4H-SiC, Pt_i defect, 4H polytype, charge +1, spin 1/2, about C1 symmetry, nucleus: C with 3 Si at 1.79 to 2.17 Å and 1 Pt at 1.93 Å, with the most spin / r2SCAN on HSE06 geometries (remark: in a test radical the isotropic part was over 25% off the all-electron value) / ¹³C isotropic hyperfine parameter a_iso: 120 MHz / anisotropic ¹³C HFC A_aniso (A∥ = A_iso + 2A_aniso): 47.6 MHz